Calculated properties

At the r²SCAN+rVV10 level, Mo3S5Te (P31m) shows a frequency of the lowest Γ-point optical mode (negative values denote imaginary frequencies) of -73.08 cm⁻¹.
At the r²SCAN level, RuTiSr2O6 (I4/m, tetragonal) (at 5 gigapascals) shows a frequency of the lowest Γ-point optical mode (negative values denote imaginary frequencies) of 33.27 cm⁻¹.
According to GGA-PBEsol, In2MnV (F-43m, cubic) (remark: doubtful) has a frequency of the lowest Γ-point optical mode (negative values denote imaginary frequencies) of 113.9 cm⁻¹.
At the r²SCAN level, Sc4AsSb2Bi (P2/m) shows a frequency of the lowest Γ-point optical mode (negative values denote imaginary frequencies) of 73.32 cm⁻¹.
According to GGA-PBEsol, HgNa2Te2 (I4/mmm, tetragonal) has a frequency of the lowest Γ-point optical mode (negative values denote imaginary frequencies) of -27.63 cm⁻¹, a photon energy at which the absorption coefficient reaches 10 μm⁻¹ of 2.637 eV, a reflectance at 589 nm of 23.25 %, an optical constant n at 589 nm of 2.843, an extinction coefficient at 589 nm of 0.220 and an optical constant n at 193 nm of 1.233.
According to GGA-PBEsol, BiTaO4 (Cmc21) has a frequency of the lowest Γ-point optical mode (negative values denote imaginary frequencies) of 24.85 cm⁻¹, a relative permittivity εr (electronic contribution, averaged over directions) of 6.108 and a long-wavelength refractive index n∞ averaged over polarisation directions of 2.471.
According to GGA-PBEsol, ordered In0.4Ga0.6Sb (Imm2, orthorhombic) has a frequency of the lowest Γ-point optical mode (negative values denote imaginary frequencies) of 34.36 cm⁻¹, an average κL at 300 K of 9.461 W/mK and a mean κ_lat of the monoisotopic crystal at T = 300 K of 9.529 W/mK.
According to SevenNet-0 (machine-learned potential), Lu2C3N6 (C2/m, monoclinic) has a frequency of the lowest Γ-point optical mode (negative values denote imaginary frequencies) of 75.35 cm⁻¹.
At the HSE06 level, Sn2Si2CGe3 (Amm2, orthorhombic) (at 6 gigapascals) shows a frequency of the lowest Γ-point optical mode (negative values denote imaginary frequencies) of 39.79 cm⁻¹.
According to PET-OMat-S (machine-learned potential), Sn2CdPbS4 (C2/m, monoclinic) has a frequency of the lowest Γ-point optical mode (negative values denote imaginary frequencies) of -42.86 cm⁻¹.
At the r²SCAN level, Cu2BeSiSe4 (I-42m, tetragonal) shows a frequency of the lowest Γ-point optical mode (negative values denote imaginary frequencies) of 84.81 cm⁻¹, an average κL at 300 K of 8.210 W/mK, a κL (⊥ c, 300 K) of 8.778 W/mK, a c-axis lattice thermal conductivity at 300 K of 7.072 W/mK and a mean κ_lat of the monoisotopic crystal at T = 300 K of 8.358 W/mK.
At the r²SCAN+D4 level, InCuSiS4 (I-4, tetragonal) (+0.5% biaxial strain parallel to (001)) shows a frequency of the lowest Γ-point optical mode (negative values denote imaginary frequencies) of 85.13 cm⁻¹, a relative permittivity εr (electronic contribution, averaged over directions) of 6.242 and a long-wavelength refractive index n∞ averaged over polarisation directions of 2.498.
At the HSE06 level, PtFe2 (Fd-3m, cubic) (remark: doubtful) shows a frequency of the lowest Γ-point optical mode (negative values denote imaginary frequencies) of 104.2 cm⁻¹.
At the MACE-MPA-0 (machine-learned potential) level, ordered MgSnS0.5Se1.5 (Pmm2, orthorhombic) shows a frequency of the lowest Γ-point optical mode (negative values denote imaginary frequencies) of -56.32 cm⁻¹.
According to GGA-PBEsol, ordered CsGeBr0.5Cl2.5 (Cm, monoclinic) has a frequency of the lowest Γ-point optical mode (negative values denote imaginary frequencies) of -87.75 cm⁻¹, a relative permittivity εr (electronic contribution, averaged over directions) of 3.916 and a long-wavelength refractive index n∞ averaged over polarisation directions of 1.979.
At the GGA-PBEsol level, AuZn4 (I4/mmm) shows a frequency of the lowest Γ-point optical mode (negative values denote imaginary frequencies) of 72.24 cm⁻¹.
According to r²SCAN, CuAgIn2Se2Te2 (P1) (+2.25% shear strain between [010] and [100]) has a frequency of the lowest Γ-point optical mode (negative values denote imaginary frequencies) of 39.97 cm⁻¹.
According to GGA-PBEsol, ordered Sc0.5Al0.5YN2 (R-3m, rhombohedral) has a frequency of the lowest Γ-point optical mode (negative values denote imaginary frequencies) of 104.0 cm⁻¹.
At the SevenNet-0 (machine-learned potential) level, ScKC2O6 (R-3, rhombohedral) shows a frequency of the lowest Γ-point optical mode (negative values denote imaginary frequencies) of 88.68 cm⁻¹.
At the SG4 level, B2AsN (P-4m2, tetragonal) (at 8 gigapascals) shows a frequency of the lowest Γ-point optical mode (negative values denote imaginary frequencies) of 291.0 cm⁻¹.
At the HISS level, Pd2Zr2Ca (I4/mmm, tetragonal) shows a frequency of the lowest Γ-point optical mode (negative values denote imaginary frequencies) of 117.4 cm⁻¹.
At the HSE06 level, Au2Nb (Immm, orthorhombic) shows a frequency of the lowest Γ-point optical mode (negative values denote imaginary frequencies) of 86.58 cm⁻¹.
According to r²SCAN, VPd2Al (Fm-3m) (on the lattice of VNi2Al) has a frequency of the lowest Γ-point optical mode (negative values denote imaginary frequencies) of 194.9 cm⁻¹.
According to HSE06, Ga3Cu2 (P-3m1, trigonal) (in the unit cell of Cu2Al3) has a frequency of the lowest Γ-point optical mode (negative values denote imaginary frequencies) of 94.02 cm⁻¹.